compound	space group	method	remark	E_form [eV/atom]
Pd5SnGa	P4/mmm	GGA-PBEsol	-	-0.52
Ti3Cr2	I4/mmm	GGA-PBEsol	-	0.07
Ga2SeS	Cm	r2SCAN+D3(BJ)	-	-0.67
NiBi2O6	Pnnm	GGA-PBEsol	-	-0.95
MnFeCoNi	R3m	r²SCAN	doubtful: it includes the strain energy of another functional's geometry	0.17
RbAuO2	Cmcm	optB86b-vdW	doubtful: it includes the strain energy of another functional's geometry	-0.93
WRhNiAg	P4mm	RPA@r2SCAN	doubtful: it includes the strain energy of another functional's geometry	0.30
CdMgSTe	I-4m2	r²SCAN	-	-0.86
MgRh6Pt	C2/m	PET-OMat-S (machine-learned potential)	-	-0.12
C3F3BrN2S3	P21/m	LDA	doubtful: it includes the strain energy of another functional's geometry	-0.45
AgAuS	Ima2	SCAN+rVV10	doubtful: the cell isn't fully relaxed	-0.08
TlGeSbBr6	P312	HSE	-	-0.74